| Crystal | System | Method | Remark | log10 of the surface reaction rate constant relative to the adsorbed state, k in s⁻¹, T = 250 °C |
|---|---|---|---|---|
| (101) face of α-cristobalite (SiO$_2$) bearing 4.9 NH$_2$ groups per square nanometer | reaction N-H* + Hf(MeCp)2Me(OMe) → N-Hf(MeCp)2(OMe)* + CH4 (Hf(MeCp)2Me(OMe) = methoxo(methyl)bis(methylcyclopentadienyl)hafnium), 1.63 nm² slab cell, gas phase at 10 Pa | transition-state theory on ωB97M-V//r²SCAN+rVV10 | r2SCAN+rVV10 missed its lab check on sticking probabilities; the slab has a lower form; the surface is metastable, as it has a lower form; with estimated vibrations | -3.2 |